Calculated properties

Formula & Case & Theory & Work function after adsorption [eV] \\
\hline
O(2×2)/Ru(0001) surface with hcp-site O at 1/4 ML coverage & intact adsorbed Si(OEt)4, surface coverage 0.99 nm⁻² & r2SCAN on r2SCAN+rVV10 geometries & 3.50 \\
bare Mo(110) & intact adsorbed SiMe3(OMe), coverage 0.89 per nm² & r2SCAN on r2SCAN+rVV10 geometries & 3.37 \\